{"compound": "BeHfTe", "space_group": "P4/nmm", "method": "DFT-r2SCAN", "shear modulus [GPa]": 24, "Young's modulus [GPa]": 59}
{"compound": "yttrium cobalt carbide YCoC2", "space_group": "No. 38", "method": "r2SCAN, for the best-conducting or the mean polarisation", "remark": "above a zero of ε1 at 0.44 eV that is too damped to count", "energy of the lowest plasmon for the best-conducting or the mean polarisation [eV]": 15.72}